First-principles data

Rh2Si (Fm-3m) was studied in r²SCAN, where its formation energy equals -0.74 eV per atom.
Within r²SCAN, Ga1 Ir5 Sc4 (P4/mmm, #123) is found to have a volume of 16.0 Å³ per atom.
Within r2SCAN+rVV10, Fr2 O3 Se1 (P-3m1, #164) is found to have an energy above hull of 0.0 meV/atom, a density of 6.17 g/cm³ and a formation energy with spin-orbit coupling of -1.581 eV/atom.
Within r²SCAN, Au4 Ca3 Y1 (Im-3m, #229) is found to have a permittivity at 633 nm (ε1) of -4.7 and a permittivity at 633 nm (ε2) of 4.8.
Within r2SCAN+rVV10, C22H14Br2N2 (Pnc2, #30) is found to have an electron mass (along a) of 4.8 m_e.
Within r²SCAN, Ba1 La1 Pt10 (Pmmm, #47) is found to have a field gradient Vzz (Ba) of 11.2 ×10²¹ V/m², a field gradient's asymmetry (Ba) of 0.02, a quadrupole coupling size (Ba) of 64.0 MHz, a highest NQR line (Ba) of 32.0 MHz, a field gradient Vzz (La) of 13.8 ×10²¹ V/m² and a field gradient's asymmetry (La) of 0.09.
Ba1 Ga1 In4 (Cmcm, #63) was studied in r²SCAN, where its elastic constant (C11) equals 50.3 GPa, its elastic constant (C12) equals 31.2 GPa, its elastic constant (C13) equals 35.5 GPa, its elastic constant (C22) equals 63.0 GPa, its elastic constant (C23) equals 24.5 GPa and its elastic constant (C33) equals 50.7 GPa.
Within r2SCAN + SOC, Cr1 O8 P2 Sr1 (C2/m, #12) is found to have a magnetic anisotropy constant of 0.16 MJ/m³, a magnetic anisotropy energy of 0.15 meV per magnetic atom and a spin magnetisation of 0.16 T.
Ir1 Mg6 Pd5 (Cmmm, #65) was studied in r²SCAN, where its states at the Fermi level per eV per atom of its element (Ir 5d) equals 0.25 and its states at the Fermi level per eV per atom of its element (Pd 4d) equals 0.17.
Within r²SCAN, Mg6InSn (P4/mmm) is found to have a formation energy of -0.12 eV per atom.
Ba3Ag2Au4 (C2/m) was studied in r²SCAN (remark: metallic, and in good metals electrons carry most of the heat), where its bulk over shear modulus equals 2.58, its longitudinal sound speed equals 2.79 km/s, its transverse sound speed equals 1.41 km/s, its mean sound speed equals 1.58 km/s, its Debye temperature equals 154 K and its minimum lattice thermal conductivity equals 0.33 W/(m K).
Within r2SCAN + SOC, Tl2YScS4 (P2/m) is found to have a valence spin splitting of 0.00 meV, a valence spin splitting coefficient α of 0.00 eV Å, a conduction spin splitting of 0.00 meV and a conduction spin splitting coefficient α of 0.00 eV Å.
Within r2SCAN+U, Ba2 Cr1 Mn1 O6 (C2/m, #12) is found to have a hole mass (at 4° from c) of 2.1 m_e, a hole mass (at 4° from the normal to the bc plane) of 7.2 m_e and a hole mass (along b) of 17 m_e.
Within r2SCAN+U, Bi6 Co1 O16 S2 (C2, #5) is found to have a bulk modulus of 52 GPa.
Cs3MnF7 (P4/mbm) was studied in r2SCAN+U, where its mean Bader basin volume (Cs) equals 34.4 Å³, its mean Bader basin volume (Mn) equals 6.2 Å³ and its mean Bader basin volume (F) equals 15.4 Å³.
Ag1 Al1 Ga2 Y1 (I-4m2, #119) was studied in r²SCAN, where its width of hyperbolic range equals 0.10 eV and its mean interband ε2 from 800 to 2500 nm equals 32.
Fe2 Ti3 Zn1 (P4/mmm, #123) was studied in r²SCAN, where its volume equals 14.0 Å³ per atom.
Within r2SCAN+U+rVV10, Br4 In2 V1 (Pbam, #55) is found to have a mean electron effective mass of 0.44 electron masses.
Within r²SCAN, CrSi (P213) is found to have a permittivity at 633 nm (ε1) of 9.1 and a permittivity at 633 nm (ε2) of 19.
Within r2SCAN+rVV10, La5 P1 Te5 (C2/m, #12) is found to have a colour CIELAB (L*) of 58, a colour CIELAB (a*) of 0.00, a colour CIELAB (b*) of -4 and a colour CIELAB (C*) of 4.
Within r2SCAN+U, BaMnSnF6 (P3) is found to have a largest spin moment within a sphere of 4.21 μB.
Within r²SCAN, Ag1 Ca1 Si3 Sr1 (Fmmm, #69) is found to have an interband ε2 (0.5 eV) of 6.1, an interband ε2 (0.75 eV) of 13, an interband ε2 (1 eV) of 21, an interband ε2 (1.25 eV) of 13, an interband ε2 (1.5 eV) of 9.0 and an interband ε2 (2 eV) of 12.
As1 Na1 O8 V2 (C2/m, #12) was studied in r²SCAN, where its field gradient Vzz (Na) equals -1.01 ×10²¹ V/m², its field gradient's asymmetry (Na) equals 0.70, its quadrupole coupling size (Na) equals 2.53 MHz, its highest NQR line (Na) equals 1.36 MHz, its field gradient Vzz (V) equals 2.33 ×10²¹ V/m² and its field gradient's asymmetry (V) equals 0.78.
Nb4ZnGaC2 (P-6m2) was studied in r²SCAN, where its mean Bader basin volume (Nb) equals 13.9 Å³, its mean Bader basin volume (Zn) equals 18.8 Å³, its mean Bader basin volume (Ga) equals 19.5 Å³ and its mean Bader basin volume (C) equals 11.1 Å³.